Computed values

At the DFT-HSE06 level, orthorhombic Ag2SiSe3 (space group Cmc2_1) shows a density of 5.307 g cm⁻³, a ⟨dNN⟩ of 2.385 Å, a lattice parameter a of 12.33 Å, a length of lattice vector b of 7.325 Å, a unit-cell edge length c of 6.660 Å and an average bond length from Ag to its 4 closest atoms of 2.679 Å.
At the PET-MAD-S 1.6 (machine-learned potential) level, Na2TaBiO6 (space group R3) (at 2 GPa) shows a volume per atom of 12.2 Å3/atom.